Calculated properties

According to r2SCAN+rVV10, the (121) surface of AgPbF3 (Pnma) (remark: perhaps lowered by a distortion) has a surface formation energy of 0.26 J m-2. According to DFT (r2SCAN), the (111) surface plane of YScO3 (yttrium scandate) (Ibca, No. 73) has a surface formation energy of 1.04 J m-2. At the DFT (r2SCAN) level, the (001) surface plane of OsW2N (P4/nmm, No. 129) shows a surface formation energy of 0.54 J m-2. At the DFT (r2SCAN) level, the (10-10) surface of MgCu2Sn (P63/mmc) shows a surface formation energy of 0.84 J m-2. At the DFT (r2SCAN) level, the (001) surface plane of AlYBa2O5 (P21/m, No. 11) shows a surface formation energy of 1.18 J m-2. According to r2SCAN+rVV10, the (010) surface plane of ReTa5Cs6OCl2F32 (P1, No. 1) has a surface formation energy of 0.18 J m-2. According to r2SCAN+rVV10, the (001) surface plane of MgBa2AsP (Cmc21, No. 36) (remark: may be polar) has a surface formation energy of 0.79 J m-2. According to DFT (r2SCAN), the (120) surface plane of TaTiLuO6 (P21/c, No. 14) has a surface formation energy of 1.34 J m-2. At the r2SCAN+rVV10 level, the (103) surface plane of Ga2CdSiAs4 (I-42m, No. 121) shows a surface formation energy of 0.88 J m-2. At the DFT (r2SCAN) level, the (11-1) surface plane of Bi6Mg5CaBa3 (Cm, No. 8) shows a surface formation energy of 0.48 J m-2. At the r2SCAN+rVV10 level, the (0001) surface of LiGa3SnP4 (P63mc) (remark: may be polar) shows a surface formation energy of 0.83 J m-2. At the DFT (r2SCAN) level, the (102) surface plane of Ga8Cu2Na (I4/mmm, No. 139) shows a surface formation energy of 0.85 J m-2. At the DFT (r2SCAN) level, the (001) surface plane of ScSbTe3 (Fddd, No. 70) shows a surface formation energy of 0.17 J m-2. At the DFT (r2SCAN) level, the (100) surface plane of Os5Zr4Sc (C2/m, No. 12) shows a surface formation energy of 2.72 J m-2. According to DFT (r2SCAN), the (0001) surface plane of Pb3Ca2Si3O11 (P-6, No. 174) (remark: may be polar) has a surface formation energy of 0.90 J m-2. According to DFT (r2SCAN), the (001) surface plane of ZnAgLaTeO6 (P21, No. 4) has a surface formation energy of 0.87 J m-2. According to DFT (r2SCAN), the (-212) surface plane of Sc9Lu4Si2S11 (P-1, No. 2) has a surface formation energy of 0.71 J m-2. According to DFT (r2SCAN), the (110) surface plane of zinc-blende SnGe has a surface formation energy of 0.85 J m-2. At the DFT (r2SCAN) level, the (110) surface plane of BeSc2C2 (I4/mmm, No. 139) shows a surface formation energy of 1.24 J m-2. According to DFT (r2SCAN), the (0001) surface plane of Ta2Hf3Si3B (P63/mcm, No. 193) has a surface formation energy of 2.65 J m-2. According to DFT (r2SCAN), the (001) surface of VMo4GeB2 (I4/mcm) has a surface formation energy of 2.50 J m-2. At the DFT (r2SCAN) level, the (112) surface of MgCuSb (I-4c2) (remark: may be polar) shows a surface formation energy of 0.68 J m-2. According to DFT (r2SCAN), the (111) surface plane of LuHO (lutetium oxyhydride) (P21/c, No. 14) has a surface formation energy of 0.98 J m-2. According to r2SCAN+rVV10, the (11-28) surface plane of MoWS4 (P-6m2, No. 187) has a surface formation energy of 1.45 J m-2.